DFT results

Substitutional Ta on the In site in In1 P1 (BTE-RTA, T = 300 K, q = +2, n_def = 1e20 cm⁻³, carrier-phonon scattering not included) was studied in HSE06 (partly with r2SCAN force constants) + T-matrix and Boltzmann transport (remark: the same calculation in r2SCAN missed its lab check on dopants that give free carriers; the defect's scattering is probably a little low; from a small supercell, whose images affect the defect strongly), where its frequency at which the cumulative κ_L reaches 50% of its total equals 1.0 THz and its phonon mean free path Λ corresponding to a normalized cumulative thermal conductivity of 50% equals 570 nm.
Within HSE06 (partly with r2SCAN force constants) + T-matrix and Boltzmann transport, a substitutional O atom in Ge (BTE-RTA, T = 300 K, n_def = 1 × 10^20 cm^-3, charge q = -2, O relaxed into a vacancy–O_i-like complex, phonon–electron scattering omitted) (remark: the same calculation in r2SCAN missed its lab check on dopants that give free carriers; rough, as its electronic state depends on the k-points; rough, as an atom is too loosely held to be harmonic; rough, as it relaxed to another structure than r2SCAN's; that move may be an artifact of one k-point) is found to have a frequency at which the cumulative κ_L reaches 50% of its total of 0.81 THz and a phonon mean free path Λ corresponding to a normalized cumulative thermal conductivity of 50% of 920 nm.
Within HSE06 (partly with r2SCAN force constants) + T-matrix and Boltzmann transport, the Zn vacancy in Ga1 In1 O4 Zn1 (R3m) (ordered structure, -2 charge state, defect concentration 1×10²⁰ cm⁻³, 300 K, RTA, electron-phonon scattering neglected) (remark: the same calculation in r2SCAN missed its lab check on dopants that give free carriers; the defect's scattering is probably a little low; the real, disordered material conducts heat much less well; a lower structure may have been missed; this charge state may not be the stable one) is found to have a frequency at which the cumulative κ_L reaches 50% of its total of 1.4 THz and a phonon mean free path Λ corresponding to a normalized cumulative thermal conductivity of 50% of 240 nm.
Substitutional Zr on the Ga site in As1 Ga1 (BTE-RTA, T = 300 K, q = +1, n_def = 1e20 cm⁻³, carrier-phonon scattering not included) was studied in HSE06 (partly with r2SCAN force constants) + T-matrix and Boltzmann transport (remark: the same calculation in r2SCAN missed its lab check on dopants that give free carriers; the defect's scattering is probably a little low; from a small supercell, whose images affect the defect strongly), where its frequency at which the cumulative κ_L reaches 50% of its total equals 1.5 THz and its phonon mean free path Λ corresponding to a normalized cumulative thermal conductivity of 50% equals 130 nm.
Within r2SCAN + T-matrix and Boltzmann transport, Y on Al's site in zinc-blende AlP (F-43m) (neutral, 1e20 defects/cm³, 300 K, relaxation-time approximation) (remark: this method missed its lab check) is found to have a frequency at which the cumulative κ_L reaches 50% of its total of 4.1 THz and a phonon mean free path Λ corresponding to a normalized cumulative thermal conductivity of 50% of 79 nm.
Within r2SCAN + T-matrix and Boltzmann transport, Au on C's site in C (Fd-3m) (charge -1, 2 unpaired electrons, no free-carrier scattering, 1e20 defects/cm³, 300 K, relaxation-time approximation) (remark: this method missed its lab check on dopants that give free carriers; leaves out scattering by the defect's spin or reorientation; rough, as its spin state depends on the k-points) is found to have a frequency at which the cumulative κ_L reaches 50% of its total of 16 THz and a phonon mean free path Λ corresponding to a normalized cumulative thermal conductivity of 50% of 66 nm.
Within r2SCAN + T-matrix and Boltzmann transport, substitutional Si on the Be site in wurtzite BeO (P6_3mc) (defect charge q = 0, n_def = 1 × 10^20 cm^-3, T = 300 K, RTA solution) (remark: this method missed its lab check) is found to have a frequency at which the cumulative κ_L reaches 50% of its total of 10 THz and a phonon mean free path Λ corresponding to a normalized cumulative thermal conductivity of 50% of 30 nm.
Within PBEsol (partly with r2SCAN force constants) + T-matrix and Boltzmann transport, the O vacancy in bixbyite In2O3 (Ia-3) (BTE-RTA, T = 300 K, q = +2, n_def = 1e20 cm⁻³, carrier-phonon scattering not included) (remark: the same calculation in r2SCAN missed its lab check on dopants that give free carriers; the defect's scattering is probably a little low; the change in the bonds probably reaches beyond the atoms calculated; a lower structure may have been missed; this charge state may not be the stable one) is found to have a frequency at which the cumulative κ_L reaches 50% of its total of 1.3 THz and a phonon mean free path Λ corresponding to a normalized cumulative thermal conductivity of 50% of 120 nm.
Substitutional In on the C site in 4H-SiC (4H structure at 300 K, h site of the C sublattice, defect charge -1, 1 × 10^20 defects per cm³, scattering by free carriers omitted, single-mode RTA) was studied in HSE06 (partly with r2SCAN force constants) + T-matrix and Boltzmann transport (remark: the same calculation in r2SCAN missed its lab check on dopants that give free carriers; the defect's scattering is probably a little low; from a small supercell, whose images affect the defect strongly), where its frequency at which the cumulative κ_L reaches 50% of its total equals 2.6 THz and its phonon mean free path Λ corresponding to a normalized cumulative thermal conductivity of 50% equals 670 nm.
Within HSE06 (partly with r2SCAN force constants) + T-matrix and Boltzmann transport, substitutional In on the Al site in Al1 N1 (defect charge q = 0, n_def = 1 × 10^20 cm^-3, T = 300 K, RTA solution) (remark: the same calculation in r2SCAN missed its lab check) is found to have a frequency at which the cumulative κ_L reaches 50% of its total of 6.4 THz and a phonon mean free path Λ corresponding to a normalized cumulative thermal conductivity of 50% of 66 nm.
Within r2SCAN + T-matrix and Boltzmann transport, P on O's site in α-Al2O3 (R-3c) (charge -1, no free-carrier scattering, 1e20 defects/cm³, 300 K, relaxation-time approximation) (remark: this method missed its lab check on dopants that give free carriers; the defect's scattering is probably a little low) is found to have a frequency at which the cumulative κ_L reaches 50% of its total of 3.9 THz and a phonon mean free path Λ corresponding to a normalized cumulative thermal conductivity of 50% of 63 nm.
The O vacancy in baddeleyite-type HfO2 (three-coordinate oxygen site, charge state +2, defect density 1 × 10^20 cm^-3, at 300 K, within the RTA, without electron-phonon scattering) was studied in PBEsol (partly with r2SCAN force constants) + T-matrix and Boltzmann transport (remark: the same calculation in r2SCAN missed its lab check on dopants that give free carriers; the defect's scattering is probably a little low; the host's anharmonic force constants fit less well than usual; a lower structure may have been missed; this charge state may not be the stable one), where its frequency at which the cumulative κ_L reaches 50% of its total equals 2.1 THz and its phonon mean free path Λ corresponding to a normalized cumulative thermal conductivity of 50% equals 39 nm.
Substitutional Hf on the Ga site in Ga1 N1 (BTE-RTA, T = 300 K, q = +1, n_def = 1e20 cm⁻³, carrier-phonon scattering not included) was studied in PBEsol (partly with r2SCAN force constants) + T-matrix and Boltzmann transport (remark: the same calculation in r2SCAN missed its lab check on dopants that give free carriers; the defect's scattering is probably a little low; from a small supercell, whose images affect the defect strongly), where its frequency at which the cumulative κ_L reaches 50% of its total equals 2.1 THz and its phonon mean free path Λ corresponding to a normalized cumulative thermal conductivity of 50% equals 320 nm.
Within r2SCAN + T-matrix and Boltzmann transport, substitutional As on the Sn site in rutile SnO2 (P4_2/mnm) (BTE-RTA, T = 300 K, q = +1, n_def = 1e20 cm⁻³, carrier-phonon scattering not included) (remark: this method missed its lab check on dopants that give free carriers; the defect's scattering is probably a little low) is found to have a frequency at which the cumulative κ_L reaches 50% of its total of 2.7 THz and a phonon mean free path Λ corresponding to a normalized cumulative thermal conductivity of 50% of 87 nm.
Substitutional Ti on the B site in B1 N1 (F-43m) (BTE-RTA, T = 300 K, q = +1, n_def = 1e20 cm⁻³, carrier-phonon scattering not included) was studied in HSE06 (partly with r2SCAN force constants) + T-matrix and Boltzmann transport (remark: the same calculation in r2SCAN missed its lab check on dopants that give free carriers; the defect's scattering is probably a little low; from a small supercell, whose images affect the defect strongly), where its frequency at which the cumulative κ_L reaches 50% of its total equals 11 THz and its phonon mean free path Λ corresponding to a normalized cumulative thermal conductivity of 50% equals 96 nm.
A substitutional Ni atom in Si (defect charge q = 0, n_def = 1 × 10^20 cm^-3, T = 300 K, RTA solution) was studied in r2SCAN + T-matrix and Boltzmann transport (remark: this method missed its lab check; the change in the bonds probably reaches beyond the atoms calculated; rough, as its electronic state depends on the k-points; rough, as an atom is too loosely held to be harmonic), where its frequency at which the cumulative κ_L reaches 50% of its total equals 4.3 THz and its phonon mean free path Λ corresponding to a normalized cumulative thermal conductivity of 50% equals 51 nm.
Substitutional As on the O site in Mg1 O1 (BTE-RTA, T = 300 K, q = -1, n_def = 1e20 cm⁻³, carrier-phonon scattering not included) was studied in HSE06 (partly with r2SCAN force constants) + T-matrix and Boltzmann transport (remark: the same calculation in r2SCAN missed its lab check on dopants that give free carriers; the defect's scattering is probably a little low), where its frequency at which the cumulative κ_L reaches 50% of its total equals 5.0 THz and its phonon mean free path Λ corresponding to a normalized cumulative thermal conductivity of 50% equals 32 nm.
The O vacancy in alpha-Ga2O3 (defect charge q = 0, n_def = 1 × 10^20 cm^-3, T = 300 K, RTA solution) was studied in PBEsol (partly with r2SCAN force constants) + T-matrix and Boltzmann transport (remark: the same calculation in r2SCAN missed its lab check; may not be converged in the phonon mesh; the change in the bonds probably reaches beyond the atoms calculated; a lower structure may have been missed; this charge state may not be the stable one), where its frequency at which the cumulative κ_L reaches 50% of its total equals 2.5 THz and its phonon mean free path Λ corresponding to a normalized cumulative thermal conductivity of 50% equals 54 nm.
Interstitial O in zinc-blende AlAs (F-43m) (charge -2, no free-carrier scattering, 1e20 defects/cm³, 300 K, relaxation-time approximation) was studied in HSE06 (partly with r2SCAN force constants) + T-matrix and Boltzmann transport (remark: the same calculation in r2SCAN missed its lab check on dopants that give free carriers; the defect's scattering is probably a little low), where its frequency at which the cumulative κ_L reaches 50% of its total equals 1.5 THz and its phonon mean free path Λ corresponding to a normalized cumulative thermal conductivity of 50% equals 440 nm.
Substitutional Ga on the B site in cubic BAs (defect charge q = 0, n_def = 1 × 10^20 cm^-3, T = 300 K, RTA solution) was studied in r2SCAN + T-matrix and Boltzmann transport (remark: this method missed its lab check), where its frequency at which the cumulative κ_L reaches 50% of its total equals 4.4 THz and its phonon mean free path Λ corresponding to a normalized cumulative thermal conductivity of 50% equals 230 nm.
Within HSE06 (partly with r2SCAN force constants) + T-matrix and Boltzmann transport, substitutional La on the Zn site in O1 Zn1 (BTE-RTA, T = 300 K, q = +1, n_def = 1e20 cm⁻³, carrier-phonon scattering not included) (remark: the same calculation in r2SCAN missed its lab check on dopants that give free carriers; the defect's scattering is probably a little low) is found to have a frequency at which the cumulative κ_L reaches 50% of its total of 2.6 THz and a phonon mean free path Λ corresponding to a normalized cumulative thermal conductivity of 50% of 48 nm.
Within r2SCAN + T-matrix and Boltzmann transport, a H interstitial in zincblende BP (F-43m) (BTE-RTA, T = 300 K, q = -1, n_def = 1e20 cm⁻³, carrier-phonon scattering not included) (remark: this method missed its lab check on dopants that give free carriers) is found to have a frequency at which the cumulative κ_L reaches 50% of its total of 4.1 THz and a phonon mean free path Λ corresponding to a normalized cumulative thermal conductivity of 50% of 980 nm.
Substitutional Zr on the Ga site in Ga1 P1 (BTE-RTA, T = 300 K, q = +1, n_def = 1e20 cm⁻³, carrier-phonon scattering not included) was studied in PBEsol (partly with r2SCAN force constants) + T-matrix and Boltzmann transport (remark: the same calculation in r2SCAN missed its lab check on dopants that give free carriers; the defect's scattering is probably a little low; from a small supercell, whose images affect the defect strongly), where its frequency at which the cumulative κ_L reaches 50% of its total equals 1.3 THz and its phonon mean free path Λ corresponding to a normalized cumulative thermal conductivity of 50% equals 430 nm.